Calculated properties

Formula; Symmetry; System; Theory; Remark; Result
In2Al4O9; P-3c1; interstitial He; r2SCAN meta-GGA; -; "binding energy of one added He atom -1.78 eV; volume that one added He atom takes up 3.2 Å³; change of the cell's net moment with one He atom added 0.00 μB"
V3B2; P4/mbm; interstitial He; r2SCAN meta-GGA; -; "binding energy of one added He atom -4.20 eV; volume that one added He atom takes up 4.3 Å³; change of the cell's net moment with one He atom added 0.00 μB"
niobium carbide Nb10C7; C2/m, no. 12; interstitial He (He_i); r2SCAN meta-GGA; -; "binding energy of one added He atom -2.96 eV; volume that one added He atom takes up 4.3 Å³; change of the cell's net moment with one He atom added 0.00 μB"
Zr5O2N5; C2/m, no. 12; interstitial He (He_i); r2SCAN meta-GGA; -; "binding energy of one added He atom -2.18 eV; volume that one added He atom takes up 3.4 Å³; change of the cell's net moment with one He atom added 0.00 μB"
IrGe; Pnma; interstitial He; r2SCAN meta-GGA; in a cell of 16 atoms; "binding energy of one added He atom -2.68 eV; volume that one added He atom takes up 7.4 Å³"
lanthanum nickel oxide La9Ni5O19; Fmm2, no. 42; interstitial He (He_i); r2SCAN+U; -; "binding energy of one added He atom -0.19 eV; volume that one added He atom takes up 1.1 Å³; change of the cell's net moment with one He atom added 0.00 μB"
luzonite-type In0.75Ga0.25As; P-43m, no. 215; interstitial He (He_i); r2SCAN+rVV10; -; "binding energy of one added He atom -0.56 eV; volume that one added He atom takes up 3.3 Å³; change of the cell's net moment with one He atom added 0.00 μB"
VMgSi2O6; C2/c, no. 15; interstitial He (He_i); BEEF-vdW; in a cell of 20 atoms; "binding energy of one added He atom -0.90 eV; volume that one added He atom takes up 5.4 Å³"
magnesium sesquicarbide (Mg2C3); C2/m, no. 12; interstitial He (He_i); r2SCAN meta-GGA; -; "binding energy of one added He atom -1.72 eV; volume that one added He atom takes up 7.6 Å³; change of the cell's net moment with one He atom added 0.00 μB"
Mg-Rh compound MgRh3; Imm2, no. 44; interstitial He (He_i); r2SCAN meta-GGA; in a cell of 20 atoms; "binding energy of one added He atom -3.33 eV; volume that one added He atom takes up 5.6 Å³"
Ta-Pd compound TaPd; P4/nmm, no. 129; interstitial He (He_i); r2SCAN meta-GGA; -; "binding energy of one added He atom -4.27 eV; volume that one added He atom takes up 8.9 Å³"
Hf4NbN5; I4/m; interstitial He; r2SCAN meta-GGA; -; "binding energy of one added He atom -4.24 eV; volume that one added He atom takes up 6.5 Å³; change of the cell's net moment with one He atom added 0.00 μB"
AlTa3C2 MAX phase; -; interstitial He (He_i); DFT-LDA; -; "binding energy of one added He atom -3.30 eV; volume that one added He atom takes up 5.2 Å³; change of the cell's net moment with one He atom added 0.00 μB"
yttrium hafnium nitride Y4HfN5; I4/m, no. 87; interstitial He (He_i); r2SCAN meta-GGA; in a cell of 20 atoms; "binding energy of one added He atom -2.47 eV; volume that one added He atom takes up 4.8 Å³"
titanium vanadium carbide TiV2C2; Immm, no. 71; interstitial He (He_i); r2SCAN meta-GGA; -; "binding energy of one added He atom -2.63 eV; volume that one added He atom takes up 4.8 Å³; change of the cell's net moment with one He atom added 0.00 μB"
CsCl-type NiMn; -; interstitial He (He_i); r2SCAN meta-GGA; -; "binding energy of one added He atom -4.55 eV; volume that one added He atom takes up 8.3 Å³; change of the cell's net moment with one He atom added -1.42 μB"